First-principles data

At the transition-state theory on r2SCAN+rVV10 level, the reaction P=O + HCl → P(Cl)-OH of one molecule with one P=O bond in borophosphosilicate glass with three B and two P to 14 Si (modelled as Si28B6P4O75) (at one 1.45 Å bond picked as typical, with the attacked P bonded to O at 1.45, O at 1.56, O at 1.56 and O at 1.58 Å, and the double bond's O to 1 P) (remark: not checked against measurements; the glass is a bond-switching model; rough, as the saddle's unstable mode wasn't resolved; no tunnelling or back reaction) shows a log10 of the prefactor in s⁻¹ (including the zero-point term, 25 °C) of 10.9, a log10 of the rate constant in s⁻¹ (once the molecule is beside the bond, 400 °C) of 2.1, a log10 of the prefactor in s⁻¹ (including the zero-point term, 400 °C) of 11.4, a log10 of the rate constant in s⁻¹ (once the molecule is beside the bond, 900 °C) of 6.2 and a log10 of the prefactor in s⁻¹ (including the zero-point term, 900 °C) of 11.5.
According to DLPNO-CCSD(T)/CBS//B3LYP-D4 plus ωB97M-V/SMD solvation, the aqueous cleavage of the Ga-As bond of Ga(OH)2(H2O)-AsH2 (a cluster model of GaAs) by HCl (3 further explicit waters, etchant at 1 mol/L, its parts already together, a path on which the metal first binds the new group) (remark: this method missed its lab check; includes the metal's uptake of water; the metal may hold too few waters) has a Gibbs energy of the reactant complex relative to the separated reactants (25 °C) of -27.6 kJ/mol, a Gibbs energy of the first transition state relative to the separated reactants (Ga-Cl forms, 25 °C) of -6.4 kJ/mol, a Gibbs energy of the first intermediate relative to the separated reactants (with the bond whole and a new group other than water on the metal, 25 °C) of -55.4 kJ/mol, a Gibbs energy of the second transition state relative to the separated reactants (H transfer, 25 °C) of 31.6 kJ/mol, a Gibbs energy of the second intermediate relative to the separated reactants (with the bond whole and a new group other than water on the metal, 25 °C) of -11.9 kJ/mol and a Gibbs energy of the product complex relative to the separated reactants (25 °C) of -37.7 kJ/mol.
According to HISS, Mg on Al's site next to interstitial H in wurtzite AlN (P63mc) (net spin 1 μB at charge +1 and 0 μB at charge 0) (remark: such values missed their lab check) has an emission width at 0 K (electron capture at charge +1) of 0.64 eV.
At the HSE06 level, a pair made of Hf on the Si site and a Li interstitial in α-quartz SiO₂ (charge 0, spin 1/2, about C2 symmetry, nucleus: O with 2 Si at 1.62 to 1.63 Å, 3.49 Å from the atom with the most spin, mean of 2 alike) (remark: this charge is never the stable one) shows an isotropic ¹⁷O hyperfine coupling a of -6.00 MHz, an axial ¹⁷O hyperfine coupling b (A∥ = a + 2b) of -0.74 MHz, a quadrupole coupling eQVzz/h of ¹⁷O of -5.49 MHz, a field-gradient asymmetry η of 0.12, a net spin on the atom (in its Voronoi cell) of 0.011 electrons and a net s spin on the atom (in its PAW sphere) of 0.001 electrons.